Calculated properties

According to HSE06, RbAsCl3F (P1) (remark: doubtful: it includes the strain energy of another functional's geometry) has an energy of mixing from RbAsF4 and RbAsCl4 in the C2 structure of -7.162 meV/atom.
According to r²SCAN, RbAsCl2F2 (C2) (remark: doubtful: the cell and its end members may not have kept one structure) has an energy of mixing from RbAsF4 and RbAsCl4 in the C2 structure of 1.004 meV/atom.